Computed values

Formula & Case & Functional & Remark & Quadrupole coupling C_Q of ¹⁷O [MHz] \\
\hline
amorphous In-Ga-Zn oxide (In:Ga:Zn = 1:2:1) & O atom (bonded to 1 In and 2 Ga at 1.83 to 2.19 Å), defect-free, quenched sample 6 & LAK on r2SCAN geometries & such values missed their lab check; a learned potential made the glass & 5.41 \\
non-crystalline In–Ga–Zn oxide with [In]:[Ga]:[Zn] = 1:3:6 & O atom (bonded to 1 Ga and 3 Zn; 3.19 Å from the defect) at an O vacancy (charge +2; the missing O was bonded to 1 Ga and 2 Zn; nearest metals Zn at 1.8 Å, Ga at 2.4 Å, Zn at 2.5 Å, Zn at 2.7 Å and Ga at 2.8 Å) & LAK on r2SCAN geometries & such values missed their lab check; a learned potential made the glass; includes a lasting rearrangement of the glass & -2.46 \\